Compound & Space group & System & Method & Remark & Result & experimental value \\
\hline
Na2AuBi & Cmcm & - & DFT (r2SCAN) & - & E_f -0.5 eV atom⁻¹ & - \\
NpGa2 & Fd-3m, cubic & - & DFT (LDA) & - & E_f 0.0 eV atom⁻¹ & - \\
Sc2AuIn8 & P4/mmm, tetragonal & - & SG4 & - & mean atomic volume 23 Å³/atom & - \\
NaLaTi2O6 & P4/mmm & at 2.5 GPa & DFT (r2SCAN) & - & mean atomic volume 12 Å³/atom & - \\
Pb2CaB6O12 & R-3, rhombohedral & - & hybrid DFT (HSE06) & - & theoretical Eg^dir 6.088 eV; optical transition energy (median) 10.78 eV & - \\
Ta5Fe & Cmmm, orthorhombic & - & DFT-PBEsol & - & total magnetic moment per atom 0.0 μ_B/atom & - \\
Nb5Se2 & I4/mmm & - & optB88-vdW & - & mean atomic volume 19 Å³/atom & - \\
Ag2NiAu9 & C2/m, monoclinic & - & EAM (force field) & - & wavenumber of the lowest-lying optical phonon at the Brillouin zone centre (negative if imaginary) 46.20 1/cm & - \\
CrPt5 & Pm, monoclinic & -1.2% uniaxial strain along [010] & HSE03 & - & theoretical energy gap 0.0 eV & - \\
AgAuPbO2 & C2/c, monoclinic & - & WC & - & theoretical Eg^dir 0.946 eV & - \\
MgRhNiIn & F-43m & - & hybrid DFT (HSE06) & - & E_f -0.5 eV atom⁻¹ & - \\
Ba4NiAu & C2/m, monoclinic & - & hybrid DFT (HSE06) & without LO-TO splitting & maximum zone-center phonon frequency (no LO-TO splitting) 105 1/cm & - \\
Cs5KAs2 & P-6m2, hexagonal & - & SevenNet-0 (machine-learned potential) & - & GH 3.73 GPa; Young's modulus (Voigt–Reuss–Hill average) 9.96 GPa; elastic constant C11 16.09 GPa; elastic constant C12 10.96 GPa; elastic constant C13 6.51 GPa; elastic constant C33 12.74 GPa & - \\
HfZrTi2V2Ru2 & P-4m2, tetragonal & on the lattice of HfZrTi2Mn2Ru2 & DFT-PBEsol & - & bulk modulus 191 GPa & - \\
Cu4Ni2SiGeO10 & Cm, monoclinic & +2.25% uniaxial strain along [001] & PBEsol+DMFT & - & maximum long-time d-shell magnetic moment in the paramagnetic phase 1.886 Bohr magnetons; maximum short-time (τ = 0) d-shell moment 1.916 Bohr magnetons & - \\
B2SbAs & Cm & +2% uniaxial strain along [100] & HSE12s & - & electron effective mass 0.29 m_0 & - \\
TiNbCo3Al3 & Pmm2 & - & DFT (LDA) & doubtful: it includes the strain energy of another functional's geometry & E_f -0.2 eV atom⁻¹ & - \\
Sr2TiRuO6 & Fm-3m & - & DFT-PBEsol & - & DOS near EF (about ±0.2 eV) 0.300 states/eV per atom; spin polarization ratio near the Fermi energy -39.12 %; GH 101.1 GPa; Young's modulus (Voigt–Reuss–Hill average) 257.6 GPa; elastic constant C11 353.8 GPa; elastic constant C12 108.1 GPa & - \\
CuAu-ordered CuInS2 & P-4m2, tetragonal & +1% uniaxial strain along [110], other dimensions held & rMS-RPBEl & - & onset energy of strong light absorption (abs. coeff. 10/μm) 1.657 eV; reflectance at 589 nm 24.39 %; optical constant n at 589 nm 2.714; k at 589 nm 0.752; optical constant n at 193 nm 1.885; k at 193 nm 1.617 & unstrained CuInS2 (chalcopyrite, I-42d): refractive index 2.6 \\
NiCu2Al4 & Cmmm & on the lattice of IrCu2Al4 & HSEsol & - & bulk modulus 107 GPa & - \\
Mg2GdLi & I4/mmm, tetragonal & - & DFT (r2SCAN) & - & E_f 0.0 eV atom⁻¹ & - \\
BiSbP2Te6 & Cm & -3% biaxial strain in the (100) plane & rev-vdW-DF2 & - & strain-induced change in total energy 11.68 meV atom⁻¹; mean in-plane stress (negative in compression) -2.093 GPa & - \\
Cd2ZnSSe2 & Cmc21, orthorhombic & +1.2% uniaxial strain along [100] & mBJ & - & harmonic average of the effective mass of holes over crystal directions 0.496 m_0 & - \\
Ti3NbSi2 & Cmcm, orthorhombic & - & DFT (r2SCAN) & - & E_f -0.7 eV atom⁻¹ & - \\